First-principles data

When HfTiIr4Zn2 in P4/mmm is calculated with r²SCAN, the mean density of states in a window of roughly ±0.2 eV centred on EF is 0.107 states/eV per atom.